Calculated properties

With PBE, we obtain for the ZrTaC2(11-20) surface (space group R-3m) (6.4 Å thin film) an E_vac − EF of 3.7 eV.
With RPBE, we obtain for the ordered Hf0.25Zr0.75(11-20) surface (space group P-6m2) (9.5 Å thin film) an E_vac − EF of 3.0 eV.
Calculations on the (10-10) facet of CoAl (cobalt aluminide) (space group R-3m) (3.9 Å thin film) with revPBE yield an E_vac − EF of 3.9 eV.
With rev-vdW-DF2, we obtain for the (110) surface of Hf3CN2 (space group I4/mmm) (9.2 Å film) an E_vac − EF of 2.9 eV.
With r2SCAN, we obtain for the Ni3Ti-type HfPd3(0001) surface (20.9 Å thin film) an E_vac − EF of 4.8 eV.
Calculations on the RuCoSi2(001) surface (space group P21) (9.1 Å thin film) with PBEsol yield an E_vac − EF of 4.6 eV.
Calculations on the CrMo3C2N2(11-20) surface (space group P-6m2) (4.2 Å thin film) with r2SCAN (remark: doubtful) yield an E_vac − EF of 4.1 eV.
Calculations on the CuAl4(001) surface (space group Immm) (14.0 Å thin film) with PBEsol yield an E_vac − EF of 4.0 eV.